First-principles data

Formula; Symmetry; Case; Method; Remark; Surface energy per unit area [J/m²]
BaAg2BSe4; I-42m, no. 121; (100) surface plane, d_slab = 13.6 Å; HISS; doubtful: it includes the strain energy of another functional's geometry; 0.4
RhPd8; I4/mmm, no. 139; (100) surface plane, d_slab = 8.2 Å; r2SCAN meta-GGA; -; 1.9
HfZrCS; R3m, no. 160; (11-20) surface plane, d_slab = 6.7 Å; HSE06 hybrid DFT; doubtful: it includes the strain energy of another functional's geometry; 2.5
PdZn5; Amm2, no. 38; (110) surface plane, d_slab = 4.6 Å; r2SCAN meta-GGA; -; 0.9